DFT (PBE) run on rhombohedral BaAl2PbO6 (R32), under 12 GPa finished: lattice constant a = 5.347 Å, lattice constant c = 13.20 Å, density = 7.538 g/cm³, mean distance to the nearest neighbour = 2.003 Å, shortest distance from Pb to its first shell of neighbours = 2.213 Å, longest distance from Pb to its first shell of neighbours = 2.213 Å
DFT (PBEsol) run on rhombohedral SnPb4SeTe4 (R3m) finished: lattice constant a = 4.486 Å, lattice constant c = 54.94 Å, density = 7.997 g/cm³, mean distance to the nearest neighbour = 3.150 Å